Crystal  Space group  Case  Theory  Remark  Result
monoclinic hafnium oxide  -  As on the Hf site, charge -1, atom: O with 3 Hf at 2.08 to 2.13 Å and 1 As at 2.60 Å, 2.6 Å from the defect  HSE06 ΔSCF on r2SCAN geometries  such values missed their lab check  O 1s core-level shift relative to the same site in the perfect crystal -0.93 eV; O 1s BE shift referenced to the mean over O sites in the pristine host -0.67 eV
reaction cyclo[CH(SiI)CHCHCHCH]* → (Cp)* + SiI* on Sc/Si-terminated ScSi(010) (axes c < a < b)  -  -  r2SCAN+rVV10//rev-vdW-DF2  not checked against measurements; the program warned about an electronic state  reaction energy at infinite separation of the adsorbed species -2.18 eV
clean Mo(110)  -  ordered monolayer of the carboxylic acid C3H6O2 (R-COOH → RCOO* + ½ H2, R = ethyl)  r2SCAN+rVV10 on rev-vdW-DF2 geometries  not checked against measurements; a small difference, which magnifies errors; at one density or more, a carboxylate has bent over, and binds through its carbon too  energy change per molecule added on taking the packing density from 3.58 to 4.09 per nm² (negative if energy is released) -2.1 eV; energy change per molecule added on taking the packing density from 4.09 to 4.77 per nm² (negative if energy is released) -2.7 eV
am-Ga2O3  -  O atom (bonded to 3 Ga; 2.46 Å from the defect) at interstitial H (charge +1; as a hydroxyl; nearest metals Ga at 2.3 Å, Ga at 2.4 Å, Ga at 2.4 Å, Ga at 2.8 Å and Ga at 3.0 Å)  r2SCAN  such values missed their lab check; a learned potential made the glass  ¹⁷O quadrupole coupling constant (C_Q) 5.68 MHz; electric field gradient asymmetry parameter 0.41
H-passivated Si(110)  -  reaction SiHCl3(g) + H* → SiHCl2* + HCl(g) (exchange with a surface group; the two bonds swap partners) at a surface Si atom, 1.25 nm² supercell  RPBE//r2SCAN+rVV10  not checked against measurements  activation barrier from the adsorbed state 2.80 eV; transition state energy with respect to the isolated reactants 2.96 eV; reverse barrier from the adsorbed products 1.82 eV; overall energy barrier including desorption (largest rise from any state to a later one) 2.96 eV
perovskite SrTiO3  -  (001) film clamped to the lattice of LaNiO3, space group I4cm, pseudocubic axes a ≤ b  LDA  the same calculation in r2SCAN+rVV10 missed its lab check; the cell is polar, so this may be a frozen ferroelectric's response; r2SCAN+rVV10 missed a lab check of how strain shifts anatase's soft mode; omits the quantum motion that keeps real SrTiO3 non-polar  frequency of the a-polarised soft phonon 155 1/cm; soft-mode frequency along the b axis 155 1/cm; frequency of the soft mode polarized along c 165 1/cm; relative contribution of the soft mode to the lattice dielectric constant along a 0.14; ratio of the soft-mode dielectric strength to the ionic permittivity along b 0.14; relative contribution of the soft mode to the lattice dielectric constant along c 0.56
amorphous InGaZnO4 of low density (5.24 g/cm³)  -  O atom (bonded to 2 In and 1 Ga at 1.84 to 2.38 Å), defect-free, quenched sample 8  r2SCAN with semicore states  such values missed their lab check; a learned potential made the glass  ¹⁷O quadrupole coupling constant (C_Q) 5.10 MHz
free pair of neutral rubidium and gold atoms  -  collision: head-on, energy: CM frame, electronic state: lowest found  scalar-relativistic CCSD(T)  not checked against measurements  closest-approach distance at 1000 eV 0.713 angstrom; closest-approach distance at 3000 eV 0.520 angstrom
(2×2) phase of fcc-site O on Ir(111) at 1/4 ML coverage  -  Cl atom (in Cl2Si; bonded to Si) of reacted Si2Cl6 (split into Cl2Si (on Ir and O), Cl3OSi (with O from the slab, on Ir) and Cl (on Ir)), coverage 0.98 × 10¹⁴ cm⁻²  r2SCAN on r2SCAN+rVV10 geometries  other products may be lower  net Bader charge of the chlorine atom in the ground state -0.73 e; Bader atomic charge q(Cl) in the core-hole final state, hole charge counted -0.02 e; extra electrons in the adsorbate's Bader volumes with the core hole relative to the ground state (overestimate of charge transfer) 0.78
Al3Ru2  I4/mmm  anti-site disordering, S_LRO = 0.90, versus 1 for the ordered crystal and 0 for random site occupancy  PBEsol  -  theoretical density 6.91 g/cm^3; ΔV/V_0 vs. the defect-free crystal with equal site count (uncertainty ≥ 0.5 percentage points) 1.0 %
amorphous silicon oxycarbide with 9% C and no H (modelled as Si42C10O64)  -  reaction Si-O + H2 → Si-H + H-O of one molecule with one Si-O bond, at one 1.61 Å bond picked as typical, with the attacked Si bonded to 4 O, and the leaving O to 2 Si at an angle of 121° to the bond  rev-vdW-DF2 on r2SCAN+rVV10 geometries  barely checked against measurements; the glass is a bond-switching model; probably about 0.2 eV too low, to judge by coupled cluster on molecules; the attacked bond doesn't fully break  transition-state energy relative to the gas-phase molecule and pristine glass 2.21 eV; activation energy relative to the molecule's lowest-energy state next to the bond 2.36 eV
hydroxylated α-cristobalite SiO2(101) (single silanols, 4.9 OH/nm²)  -  band of the bend of CH bonded to two C and Ru (mixed with the skeletal bend at CH bonded to two C and Ru; the 5th highest in wavenumber of 5 such; 6 modes per cell) at the reacting site after the step O-H* + Ru(EtCp)(dmpd) → O-Ru(EtCp)* + Hdmpd (dmpd = 2,4-dimethylpentadienyl), 1.6 nm² surface cell  PBEsol  not checked against measurements; the product may have lower forms  infrared band strength per cell for out-of-plane polarisation 69 km/mol